DFT results

Calculations on a Pb_Bi center in monoclinic BiSbTe3 (space group P2/m) (ordered alloy, elemental reference states for all atomic chemical potentials) with HSE06 (remark: an unsure finite-size correction; not checked against measurements) yield a formation energy with Fermi level in mid gap of -0.31 eV, a most stable charge with Fermi level in mid gap of -1 e and a formation energy with Fermi level at valence band top (charge -1) of 0.01 eV.